DFT results

Mg2Au3Sb (P-3m1, trigonal), constrained to the Mg2Ir3Sb lattice
functional: r²SCAN
ρλ along the c-axis: 11.12 10⁻¹⁶ Ω m²

MgLaNi2Ge2 (P-3m1, trigonal), constrained to the MgLaNi2Si2 lattice
functional: r²SCAN
ρλ along the c-axis: 17.89 10⁻¹⁶ Ω m²

YRu2Cu2C (P4/mmm, tetragonal), constrained to the YRu2Zn2C lattice
functional: r²SCAN
ρλ along the c-axis: 12.97 10⁻¹⁶ Ω m²

Hf2TaCN2 (I4mm, tetragonal), constrained to the Hf2ZrCN2 lattice
functional: PBEsol
ρλ along the c-axis: 24.91 10⁻¹⁶ Ω m²

MgLa2InN (P4/mmm, tetragonal)
functional: PBEsol
ρλ along the c-axis: 36.95 10⁻¹⁶ Ω m²
isotropic Poisson ratio (VRH): 0.244
longitudinal sound speed in the polycrystalline material: 4.629 km/s
speed of sound (shear waves, polycrystal): 2.693 km/s
Debye temperature from elastic constants: 312.0 K

rutile RuO2
functional: PBEsol
ρλ along the c-axis: 11.17 10⁻¹⁶ Ω m²

Mo2Ru3 (I4/mmm), on the lattice of V2Ru3
functional: PBEsol
ρλ along the c-axis: 14.39 10⁻¹⁶ Ω m²

BaSr4 (R-3m, rhombohedral)
functional: AM05
ρλ along the c-axis: 33.80 10⁻¹⁶ Ω m²

Y3SbTe2 (P-3m1), on the lattice of In3SbTe2
functional: PBEsol
ρλ along the c-axis: 16.25 10⁻¹⁶ Ω m²

BaLaPd2P2 (P-3m1, trigonal)
functional: r²SCAN
ρλ along the c-axis: 907.0 10⁻¹⁶ Ω m²

TiPdSi (P-6m2, hexagonal)
functional: r²SCAN
ρλ along the c-axis: 8.519 10⁻¹⁶ Ω m²

LaAg3Al2 (P6/mmm, hexagonal)
functional: PBEsol
ρλ along the c-axis: 11.48 10⁻¹⁶ Ω m²

Hf2Ge (I4/mcm, tetragonal)
functional: r²SCAN
ρλ along the c-axis: 10.88 10⁻¹⁶ Ω m²

Zr4PdAu (P4/mmm, tetragonal)
functional: r²SCAN
ρλ along the c-axis: 31.63 10⁻¹⁶ Ω m²

NbNiGe (P6_3mc, hexagonal), constrained to the ZrNiGe lattice
functional: r²SCAN
ρλ along the c-axis: 9.595 10⁻¹⁶ Ω m²

RuCuAl2 (R3m), on the lattice of AgCuAl2
functional: PBEsol
ρλ along the c-axis: 8.461 10⁻¹⁶ Ω m²

TaTiSb (P4/nmm), on the lattice of HfTiSb
functional: PBEsol
ρλ along the c-axis: 28.38 10⁻¹⁶ Ω m²

ScIr3B2 (P6/mmm, hexagonal)
functional: PBEsol
ρλ along the c-axis: 14.76 10⁻¹⁶ Ω m²

BaMg2AgGa (I4mm, tetragonal), constrained to the BaMg2InGa lattice
functional: r²SCAN
ρλ along the c-axis: 20.11 10⁻¹⁶ Ω m²

SrMgGa2Al (I-4m2, tetragonal)
functional: r²SCAN
ρλ along the c-axis: 37.79 10⁻¹⁶ Ω m²

ScPdAg (P63/mmc)
functional: PBEsol
ρλ along the c-axis: 13.73 10⁻¹⁶ Ω m²

SrIrSi (P4/nmm)
functional: r²SCAN
ρλ along the c-axis: 16.19 10⁻¹⁶ Ω m²

HfVGa (P4/nmm, tetragonal)
functional: PBEsol
ρλ along the c-axis: 18.66 10⁻¹⁶ Ω m²

LuCo2BGe (I4mm), on the lattice of LaCo2BGe
functional: r²SCAN
ρλ along the c-axis: 10.38 10⁻¹⁶ Ω m²